Simulation summary

rev-vdW-DF2 predicts that Bi2SbTe3 (P-3m1) has a formation energy of -0.18 eV/atom.
DFT-r2SCAN gives β-MoB (Cmcm) a density of 8.60 g/cm³, an energy above competing phases of 12 meV/atom, a cohesive energy of 6.41 eV/atom and a states at Fermi level of 0.43 per eV per atom. Experiment gives MoB (Cmcm) a density of 8.5 g/cm³ (β, orthorhombic).